Simulation summary

According to GGA-PBEsol, a neutral Co vacancy defect (Vac(Co)) in GaPtCoTi (R3m, no. 160) (32-atom supercell, referenced to the pure elements) has a formation energy of 0.01 eV. At the mBEEF level, Mo2PbCaO8 (I-4, no. 82) shows a hole mass (harmonic mean over directions) of 2.139 m_e and an energy of mixing from CaMoO4 and PbMoO4 in the I41/a structure of 8.496 meV/atom. According to MS0, Nb6WCN6 (P3m1) has a density of states within about 0.4 eV of the Fermi level of 0.144 states/eV per atom. According to GGA-PBEsol, the (010) surface of Nb5Ge (Cmmm, no. 65) (slab thickness = 6.8 Å) has a density of states within about 0.2 eV of the Fermi level of 1.087 states/eV per atom. At the r2SCAN+D3(BJ) level, a Bi atom occupying a Te lattice site (Bi(Te)) (site 4 of 5) in Pt5S2Se3Te5 (P3m1, no. 156) (substitution level 1/15) shows a substitution energy of 0.01 eV. At the r²SCAN level, a Sc atom occupying a Cu lattice site (Sc(Cu)) (site 1 of 2) in CZTS (Cu2ZnSnS4) (I-4, no. 82) (substitution level 1/8) shows a substitution energy of -1.36 eV. At the r²SCAN level, a Hf atom occupying a Zr lattice site (Hf(Zr)) in WC-type zirconium monotelluride (substitution level 1/18) shows a lattice constant a of 3.801 Å, a lattice constant c of 3.870 Å, a mean distance from the doped site to its 6 nearest neighbours of 2.914 Å and a change in volume per atom of -0.182 %. According to r2SCAN+SOC, a neutral In vacancy (site 2 of 3) in Sc3In5 (Cmmm) (32-atom cell, In-rich) (remark: doubtful: it includes the strain energy of another functional's geometry) has a formation energy of 1.62 eV. According to r2SCAN+D3(BJ), a neutral S vacancy defect (Vac(S)) in Nb4B2SnS (P-6m2, no. 187) (32-atom supercell, referenced to the pure elements) has a formation energy of 4.27 eV. At the rVV10 level, a neutral Ne interstitial (Ne(i)) in Sn3Te4 (R-3m, no. 166) (cell size N_atoms = 28) (remark: doubtful) shows a density of states within about 0.4 eV of the Fermi level of 0.552 states/eV per atom. At the GGA-PBEsol level, InCuPdTi (F-43m, no. 216) shows a formation energy of -0.39 eV per atom. According to rVV10, InAgP2Se6 (P-31c, no. 163) (remark: doubtful: the gap is so narrow that the bands may be inverted) has a mean electron effective mass of 0.15 electron masses.